DFT results

Compound	Symmetry	System	Theory	Result
InGa$_2$P$_2$As	Imm2	-	GGA-PBEsol	lattice constant a 3.978 Å; lattice parameter b 3.995 Å; cell length c 17.05 Å; mass density 4.795 g cm⁻³; mean NN distance 2.415 Å; shortest interatomic distance d$_{min}$ 2.379 Å
Mg$_4$H$_2$O$_5$	P$\bar{3}$m1	2D sheet, 2 ML	DFT-LDA	computed energy gap 2.69 eV
Sb$_2$As$_2$Se$_3$Te$_3$	Cm	Bi at the Se position ($\mathrm{Bi_{Se}}$) (site 1 of 3), 1 of 9 replaced	r2SCAN+D3(BJ)	computed energy gap between occupied and unoccupied states 0.000 eV
ThCr2Si2-type BaRu$_2$As$_2$(101) slab	-	slab thickness = 11.9 Å	GGA-PBE	E$_{surf}$ 1.19 J m⁻²